Simulation summary

Crystal	Space group	Theory	Remark	ΔH_f [eV/atom]
Sc4P3Se	Pm-3m	SevenNet-l3i5 (machine-learned potential)	-	-1.58
Al3BN2As2	P3m1	r²SCAN	-	-0.61
NaSrZnBi	F-43m	vdW-DF2	-	-0.60
Hg4S2SeTe	Amm2	HSE	-	-0.24
Sn2HfO4	P4_2/mbc	vdW-DF2	doubtful: it includes the strain energy of another functional's geometry	-2.51
Cs2AuI	R3m	r²SCAN	-	-1.09
TiCu2Ga	P4/mmm	HSE	doubtful: it relaxed to a cell whose proportions differ from the given one's by over 8%	-0.13
MoCd4	Im-3m	WC	-	0.74
Ag2CuGeS4	I-4	LDA	-	-0.34
Pb4Zn2S3Se3	C2/m	r²SCAN	-	-0.62
RbLaIn2Cl6	R3	GGA-PBEsol	-	-1.69
Ga4CN2O	I-42m	PBEsol+D3(BJ)	doubtful: it includes the strain energy of another functional's geometry	-0.58
CaScPt2Al	I-4m2	r²SCAN	-	-1.12
CsKLi2Te2	P-3m1	TM	-	-1.06
Cs2PdSe2	Immm	r²SCAN	-	-1.06
Ge9C5	R3m	PET-OMAD-S (machine-learned potential)	-	0.43